compound & space group & case & method & remark & result \\
\hline
rhombohedral Ta2GaC & R3m & - & LAK & - & average volume per atom 15 Å3/atom \\
cubic MgTiAuCu & F-43m & - & TM & - & average volume per atom 16 Å3/atom \\
MgZr2C & P63/mmc & - & sX-LDA & - & computed Eg 0.0 eV \\
tetragonal TiMo2Al2 & P4/mbm & - & r²SCAN & - & average volume per atom 15 Å3/atom \\
tetragonal Ca2LaSc & P4mm & - & rMS-RPBEl & - & density of states within about 0.2 eV of the Fermi energy 1.138 states/eV per atom \\
tetragonal SrMgPtGe2 & I-4m2 & (001) biaxial strain, ε = +2.25% & HSE & - & computed Eg 0.0 eV \\
YZn2Si & Amm2 & on the lattice of YZn2Ga & GGA-PBEsol & - & density of states within about 0.2 eV of the Fermi energy 0.314 states/eV per atom \\
trigonal RbScSbH & P3m1 & - & WC & - & average volume per atom 30 Å3/atom \\
cubic SrAgRhH6 & F-43m & - & MS2 & - & average volume per atom 10 Å3/atom \\
Ni4In7Sn & P-43m & - & MACE-MPA-0 (machine-learned potential) & - & G_VRH 35.94 GPa; aggregate Young's modulus Y (VRH) 92.27 GPa; highest Gamma-point phonon wavenumber of the calculated cell 178.1 cm^-1; excess enthalpy over a mechanical mixture of Fm-3m NiSn2 and Fm-3m NiIn2 -12.87 meV per atom; Poisson's ratio (Hill) 0.283; polycrystalline P-wave velocity 3.879 km/s \\
orthorhombic MgScB4 & Pmmm & superlattice with 1/1 periodicity & r2SCAN+D3(BJ) & - & density of states within about 0.4 eV of the Fermi energy 0.182 states/eV per atom; orientationally averaged unscreened plasma frequency 4.833 eV; product of resistivity and electron mean free path, averaged over directions 15.02 10⁻¹⁶ Ω m² \\
trigonal K2AlF6 & P-3m1 & - & BEEF-vdW & - & minimum optical phonon frequency ω_min at the Γ point (imaginary modes negative) 60.27 cm^-1 \\
monoclinic InAl2P2Sb & Cm & - & r²SCAN & - & lattice constant a 13.59 angstrom; unit cell dimension b 4.130 angstrom; unit cell dimension c 5.848 angstrom; crystal density 3.932 g cm⁻³; mean distance to the closest neighbouring atom 2.445 angstrom; conventional unit-cell parameter β 114.9 degrees \\
monoclinic RbK2NaI4 & P2/m & - & PET-MAD-S 1.6 (machine-learned potential) & - & G_VRH 7.28 GPa; aggregate Young's modulus Y (VRH) 18.36 GPa; Poisson's ratio (Hill) 0.261; polycrystalline P-wave velocity 2.594 km/s; polycrystalline transverse sound velocity 1.474 km/s; elastic Debye temperature θD 139.2 K \\
trigonal Si5C & P3m1 & (0001) biaxial strain, ε = -1.6% & optPBE-vdW & - & average volume per atom 17 Å3/atom \\
Sb2SnSe5 & P1 & -2.4% biaxial strain in the (001) plane & rVV10 & - & average volume per atom 32 Å3/atom \\
rhombohedral Ba2AgAs & R3m & - & AK13 & - & CBM effective mass 0.70 m_0 \\
tetragonal WMoPt4 & P4/mmm & +2.4% strain applied along the [001] axis & DFT-LDA & doubtful & strain-induced change in total energy 8.575 meV per atom \\
tetragonal Ta4Mn & I4/m & - & PET-OMat-S (machine-learned potential) & - & average volume per atom 17 Å3/atom \\
RbAg2H3 & Immm & on the lattice of RbNa2H3 & r2SCAN+D4 & - & density of states within about 0.2 eV of the Fermi energy 0.100 states/eV per atom \\
orthorhombic Zn2CdO3 & Cmc21 & - & r2SCAN+rVV10 & - & formation energy per atom -1.5 eV per atom \\
cubic La2Rh6BC & Fm-3m & - & MACE-MPA-0 (machine-learned potential) & - & formation energy per atom -0.6 eV per atom \\
tetragonal Hf2TiCN2 & I4/mmm & - & r²SCAN & - & crystal density 10.94 g cm⁻³; mean distance to the closest neighbouring atom 2.205 angstrom; lattice constant a 3.147 angstrom; unit cell dimension c 13.63 angstrom; mean bond length between the Ti site and its 6 nearest neighbours 2.244 angstrom \\
trigonal Sn7Ge4Si & P3m1 & - & HSE & - & formation energy per atom 0.1 eV per atom \\